Simulation summary

1. low-cristobalite SiO2(101) with 4.9 single silanol groups per square nanometre, reaction O-Ni(acac)* + H2O → O-Ni(OH)* + Hacac (co-reactant's ligand exchange; following O-H* + Ni(acac)2 → O-Ni(acac)* + Hacac; the grafted Ni is bonded to one O and one OH of the surface), in-plane supercell area 1.63 nm²: r2SCAN+rVV10 (remark: this method missed its lab check on barriers; the saddle may be that of another motion) activation energy from the adsorbed state 1.81 eV, transition-state energy relative to the separated reactants 0.89 eV, reverse barrier height with respect to the products in their adsorbed state 0.37 eV, energetic span δE, max(Ej − Ei) with state j after state i, desorption included 2.48 eV